BaAu₆Ga (space group R3̄m) / r²SCAN / volume-normalized absorption cross section of a small nanosphere in water (400–700 nm): 21 μm²/μm³ / volume-normalized absorption cross section of a small nanosphere in water (700–1350 nm): 5.0 μm²/μm³
YbZn₂As₂ (space group P3̄m1) / r²SCAN / volume-normalized absorption cross section of a small nanosphere in water (400–700 nm): 4.9 μm²/μm³ / volume-normalized absorption cross section of a small nanosphere in water (700–1350 nm): 3.7 μm²/μm³
Nb₅N₆ (space group P6₃/mcm) / r²SCAN / volume-normalized absorption cross section of a small nanosphere in water (400–700 nm): 15 μm²/μm³ / volume-normalized absorption cross section of a small nanosphere in water (700–1350 nm): 4.1 μm²/μm³
ordered RhSn₀.₂₅Si₀.₇₅ (space group Pm) / r²SCAN / volume-normalized absorption cross section of a small nanosphere in water (400–700 nm): 10 μm²/μm³ / volume-normalized absorption cross section of a small nanosphere in water (700–1350 nm): 5.1 μm²/μm³
YScSb₂ (space group R3̄m) / r²SCAN+rVV10 / volume-normalized absorption cross section of a small nanosphere in water (400–700 nm): 13 μm²/μm³ / volume-normalized absorption cross section of a small nanosphere in water (700–1350 nm): 4.5 μm²/μm³
CaZr₄Rh₅ (space group P4/mmm) / r²SCAN / volume-normalized absorption cross section of a small nanosphere in water (400–700 nm): 17 μm²/μm³ / volume-normalized absorption cross section of a small nanosphere in water (700–1350 nm): 6.8 μm²/μm³
ScMgIn (space group P6₃/mmc) / r²SCAN / volume-normalized absorption cross section of a small nanosphere in water (400–700 nm): 16 μm²/μm³ / volume-normalized absorption cross section of a small nanosphere in water (700–1350 nm): 5.9 μm²/μm³
Ag₅In₂ (space group Cccm) / r²SCAN / volume-normalized absorption cross section of a small nanosphere in water (400–700 nm): 15 μm²/μm³ / volume-normalized absorption cross section of a small nanosphere in water (700–1350 nm): 2.0 μm²/μm³